Simulation summary

Within r²SCAN+rVV10, the etch step (*O)SnF3 + HCl(g) → *OH + SnClF3(g) (HCl breaking the last Sn-O back bond; once the site has reacted with 2 HF; Sn in place of the reacting Si atom; the site also has a dative bond to *OH) on single-silanol-terminated (101) surface of α-cristobalite SiO₂ with a hydroxyl density of 4.9 nm⁻² (periodic slab with a lateral area of 1.63 nm²) is found to have a length of the new O-H bond in the product of 0.97 Å.